| Crystal | Symmetry | Case | Functional | Remark | Result |
|---|---|---|---|---|---|
| Ru | P6_3/mmc, No. 194 | migration of a substitutional Ge impurity atom into a neighboring V_Ru, jump vector (0.33, 0.67, 0.5) in fractional coordinates, jump length 2.64 Å | PBEsol + a wind-force scattering model | the same calculation in r2SCAN missed its lab check; its sign is often wrong in transition metals | wind effective valence times resistivity, K, with the current parallel to the atomic jump (negative sign for a wind force along the electron flow) 86 uOhm cm |
| Ir | Fm-3m, No. 225 | migration of a substitutional Sb impurity atom into a neighboring V_Ir, jump vector (0, 0.5, 0.5) in fractional coordinates, jump length 2.72 Å | RPBE + a wind-force scattering model | the same calculation in r2SCAN missed its lab check; its sign is often wrong in transition metals | wind effective valence times resistivity, K, with the current parallel to the atomic jump (negative sign for a wind force along the electron flow) 80 uOhm cm |
| W | Im-3m | jump of one solute Zn atom into a neighboring W vacancy, 2.74 Å jump with fractional vector 0.5, 0.5, 0.5 | r2SCAN + a wind-force scattering model | this method missed its lab check; the calculated sign isn't robust; its sign is often wrong in transition metals | wind effective valence times resistivity, K, with the current parallel to the atomic jump (negative sign for a wind force along the electron flow) -10 uOhm cm |
| Al | Fm-3m, No. 225 | migration of a substitutional Mn impurity atom into a neighboring V_Al, jump vector (0, 0.5, 0.5) in fractional coordinates, jump length 2.83 Å | r2SCAN + a wind-force scattering model | this method missed its lab check; the functionals differ widely | wind effective valence times resistivity, K, with the current parallel to the atomic jump (negative sign for a wind force along the electron flow) -237 uOhm cm |
| Au | Fm-3m, No. 225 | migration of a substitutional Sb impurity atom into a neighboring V_Au, jump vector (0, 0.5, 0.5) in fractional coordinates, jump length 2.92 Å | LAK + a wind-force scattering model | the same calculation in r2SCAN missed its lab check | wind effective valence times resistivity, K, with the current parallel to the atomic jump (negative sign for a wind force along the electron flow) -602 uOhm cm |
| Ag | Fm-3m | jump of one solute Sn atom into a neighboring Ag vacancy, 2.9 Å jump with fractional vector 0, 0.5, 0.5 | LAK + a wind-force scattering model | the same calculation in r2SCAN missed its lab check | wind effective valence times resistivity, K, with the current parallel to the atomic jump (negative sign for a wind force along the electron flow) -535 uOhm cm |
| Al3Ni2 | P-3m1, No. 164 | migration of a lattice Ni atom into a neighboring V_Ni site, jump vector (0.33, 0.67, 0.71) in fractional coordinates, jump length 4.15 Å | LAK + a wind-force scattering model | the same calculation in r2SCAN missed its lab check; its sign is often wrong in transition metals; the jump passes through an intermediate minimum | wind effective valence times resistivity, K, with the current parallel to the atomic jump (negative sign for a wind force along the electron flow) -309 uOhm cm |
| Mo | Im-3m | jump of one solute Zn atom into a neighboring Mo vacancy, 2.73 Å jump with fractional vector 0.5, 0.5, 0.5 | LAK + a wind-force scattering model | the same calculation in r2SCAN missed its lab check; the calculated sign isn't robust; its sign is often wrong in transition metals | wind effective valence times resistivity, K, with the current parallel to the atomic jump (negative sign for a wind force along the electron flow) 6 uOhm cm |
| Ta | Im-3m | jump of one solute Re atom into a neighboring Ta vacancy, 2.86 Å jump with fractional vector 0.5, 0.5, 0.5 | LAK + a wind-force scattering model | the same calculation in r2SCAN missed its lab check; its sign is often wrong in transition metals | wind effective valence times resistivity, K, with the current parallel to the atomic jump (negative sign for a wind force along the electron flow) 71 uOhm cm |
| ScSi | Cmcm, No. 63 | migration of a lattice Sc atom into a neighboring V_Sc site, jump vector (-0.5, -0.22, -0.5) in fractional coordinates, jump length 3.49 Å | r2SCAN + a wind-force scattering model | this method missed its lab check; its sign is often wrong in transition metals | wind effective valence times resistivity, K, with the current parallel to the atomic jump (negative sign for a wind force along the electron flow) -197 uOhm cm; electron-wind parameter K (Z*_w ρ) for I ∥ a, counted negative when the wind drives the atom along the electron flow -314 uOhm cm; electron-wind coefficient K = Z*_wind ρ for current along b (negative for a push along the electron flow) -205 uOhm cm; K (= ρ·Z_wind, j ∥ c, negative along the electron flow) -46 uOhm cm |
| TiAl2 | Cmmm, No. 65 | migration of a lattice Al atom into a neighboring V_Al site, 2d-to-4j jump of 2.86 Å on the aluminum sublattice, displacement (0.5, -0.17, 0) in units of the cell vectors, b longer than a | r2SCAN + a wind-force scattering model | this method missed its lab check; the scattering model may not suit this case; its sign is often wrong in transition metals | wind effective valence times resistivity, K, with the current parallel to the atomic jump (negative sign for a wind force along the electron flow) -54 uOhm cm; electron-wind parameter K (Z*_w ρ) for I ∥ a, counted negative when the wind drives the atom along the electron flow 18 uOhm cm; electron-wind coefficient K = Z*_wind ρ for current along b (negative for a push along the electron flow) -117 uOhm cm |
| Nb | Im-3m, No. 229 | migration of a substitutional Mg impurity atom into a neighboring V_Nb, jump vector (0.5, 0.5, 0.5) in fractional coordinates, jump length 2.86 Å | r2SCAN + a wind-force scattering model | this method missed its lab check; its sign is often wrong in transition metals | wind effective valence times resistivity, K, with the current parallel to the atomic jump (negative sign for a wind force along the electron flow) 51 uOhm cm |